| compound | space group | system | functional | dNN(Cd–Se) at q = 0 [Å] | cadmium displacement from the lattice site in the 0 charge state [Å] |
|---|---|---|---|---|---|
| magnesium zinc selenide (MgZn3Se4) | P-43m, cubic | Cd incorporated on the Mg sublattice, an ordered alloy | DD-RSH-CAM | 2.59 | 0.00 |